Calculated properties

We ran r2SCAN+rVV10 on a C atom (in a molecule with no bond to the surface; bonded to 3 H and C; one of 8 alike) of intact adsorbed Hf(NEt2)4 on β-Si3N4 (0001) with surface densities of 6.0 nm⁻² for NH2 and 6.0 nm⁻² for NH (surface concentration Γ = 0.67 nm⁻²) and found that its bond distance R(C–H) is 1.09 angstrom, its C–C bond length is 1.53 angstrom and its z − z(top heavy atom of the adsorbate-free surface) is 3.2 angstrom. We ran r2SCAN+rVV10 on a C atom (in C3H9ClSbSeSi; bonded to 3 H and Si; one of 3 alike) of the adsorbed product of the step O-SbCl2* + Se(SiMe3)2 → O-SbCl(Se(SiMe3))* + SiMe3Cl (earlier: SbCl3 binds at O-H and loses Cl as HCl) on α-cristobalite SiO2(101) with 4.9 single silanols per nm² (coverage 0.61 per nm²) (remark: the product may have lower forms) and found that its bond distance R(C–H) is 1.09 angstrom, its bond distance R(C–Si) is 1.86 angstrom and its z − z(top heavy atom of the adsorbate-free surface) is 4.1 angstrom. When a C atom (bonded to H, 2 C and Ir; one of 5 alike) of intact adsorbed (1,3-cyclohexadiene)(methylcyclopentadienyl)iridium on bare Ir(111) (coverage 0.98 per nm²) is calculated with r2SCAN+rVV10 (remark: partly dissociated, with a bond stretched by over 18%), the bond distance R(C–H) is 1.09 angstrom, the length of the shortest carbon–carbon bond is 1.42 angstrom, the longest C–C bond length is 1.51 angstrom, the bond distance R(C–Ir) is 2.23 angstrom and the z − z(top heavy atom of the adsorbate-free surface) is 3.9 angstrom. When a C atom (bonded to 3 H and Si; one of 2 alike) of intact adsorbed SiMe2(NMe2)2 on pristine In0.5Ga0.5As (110) facet (surface concentration Γ = 0.69 nm⁻²) is calculated with r2SCAN+rVV10 (remark: the alloy is an ordered stand-in), the bond distance R(C–H) is 1.09 angstrom, the bond distance R(C–Si) is 1.86 angstrom and the z − z(top heavy atom of the adsorbate-free surface) is 3.4 angstrom. We ran r2SCAN+rVV10 on a C atom (in C4H10AlO; bonded to 3 H and C; one of 2 alike) of reacted AlMe2(OiPr) (split into C4H10AlO (on Ga and N) and CH3 (on Ga)) on pristine GaN (10-10) facet (surface concentration Γ = 1.01 nm⁻²) (remark: other products may be lower) and found that its bond distance R(C–H) is 1.09 angstrom, its C–C bond length is 1.51 angstrom and its z − z(top heavy atom of the adsorbate-free surface) is 3.1 angstrom. When a C atom (in C9H17N2Zr; bonded to H, 2 C and Zr; one of 5 alike) of the adsorbed product of the step O-H* + ZrCp(NMe2)3 → O-Zr(C5H5)(NMe2)2* + HNMe2 on a-HfO2 (6.7 OH/nm²) (surface concentration Γ = 0.84 nm⁻²) is calculated with r2SCAN+rVV10 (remark: one small patch, and a learned potential made the glass; the product may have lower forms), the bond distance R(C–H) is 1.08 angstrom, the C–C bond length is 1.41 angstrom, the bond distance R(C–Zr) is 2.62 angstrom and the z − z(top heavy atom of the adsorbate-free surface) is 2.7 angstrom. We ran r2SCAN+rVV10 on a C atom (in C8H13Pt; bonded to H and 2 C, and to 3 Ta of the surface) of reacted Pt(MeCp)Me3 (split into C8H13Pt (on Ta) and CH3 (on Ta)) on pristine Ta(110) (surface concentration Γ = 0.81 nm⁻²) (remark: other products may be lower) and found that its bond distance R(C–H) is 1.15 angstrom, its length of the shortest carbon–carbon bond is 1.51 angstrom, its longest C–C bond length is 1.54 angstrom, its smallest r(C–Ta) to a substrate atom is 2.25 angstrom, its d_max(C–Ta) to the surface is 2.66 angstrom and its z − z(top heavy atom of the adsorbate-free surface) is 1.8 angstrom. We ran r2SCAN+rVV10 on a C atom (bonded to 3 H and C; one of 2 alike) of intact adsorbed SiH3(NEt2) on Ru(0001) slab with H adatoms in threefold fcc sites at full monolayer coverage (surface concentration Γ = 0.99 nm⁻²) and found that its bond distance R(C–H) is 1.09 angstrom, its C–C bond length is 1.52 angstrom and its z − z(top heavy atom of the adsorbate-free surface) is 3.8 angstrom. When a C atom (bonded to H, 2 C and Hf; one of 5 alike) of intact adsorbed HfCp(NMe2)3 on pristine Cu2O (111) facet (surface concentration Γ = 0.81 nm⁻²) is calculated with r2SCAN+rVV10 (remark: another termination may be more stable; the surface is metastable, as it has a lower form; partly dissociated, with a bond stretched by over 18%), the bond distance R(C–H) is 1.08 angstrom, the length of the shortest carbon–carbon bond is 1.41 angstrom, the longest C–C bond length is 1.42 angstrom, the bond distance R(C–Hf) is 2.55 angstrom and the z − z(top heavy atom of the adsorbate-free surface) is 3.9 angstrom. We ran r2SCAN+rVV10 on a C atom (bonded to H and 2 C, and to Pd of the surface; one of 3 alike) of intact adsorbed pyridine on pristine Pd(111) (surface concentration Γ = 0.95 nm⁻²) and found that its bond distance R(C–H) is 1.09 angstrom, its C–C bond length is 1.44 angstrom, its r(C_ads–Pd_surf) is 2.19 angstrom and its z − z(top heavy atom of the adsorbate-free surface) is 2.1 angstrom. We ran r2SCAN+rVV10 on a C atom (bonded to H and 2 C, and to Mo of the surface; one of 2 alike) of intact adsorbed MgCp2 on pristine Mo(110) (surface concentration Γ = 0.89 nm⁻²) (remark: partly dissociated, with a bond stretched by over 18%) and found that its bond distance R(C–H) is 1.09 angstrom, its length of the shortest carbon–carbon bond is 1.43 angstrom, its longest C–C bond length is 1.48 angstrom, its r(C_ads–Mo_surf) is 2.37 angstrom and its z − z(top heavy atom of the adsorbate-free surface) is 2.4 angstrom. When a C atom (bonded to 3 H and C; one of 2 alike) of intact adsorbed iPrOH on clean anatase TiO2(101) surface (surface concentration Γ = 0.86 nm⁻²) is calculated with r2SCAN+rVV10, the bond distance R(C–H) is 1.09 angstrom, the C–C bond length is 1.51 angstrom and the z − z(top heavy atom of the adsorbate-free surface) is 2.7 angstrom. We ran r2SCAN+rVV10 on a C atom (in C6H14N; bonded to H, N and 2 C; one of 2 alike) of the adsorbed product of the step SiH3(NiPr2) → SiH3* + NiPr2* on pristine AlN (10-10) facet (surface concentration Γ = 1.08 nm⁻²) (remark: the product may have lower forms) and found that its bond distance R(C–H) is 1.10 angstrom, its bond distance R(C–N) is 1.51 angstrom, its C–C bond length is 1.54 angstrom and its z − z(top heavy atom of the adsorbate-free surface) is 2.6 angstrom.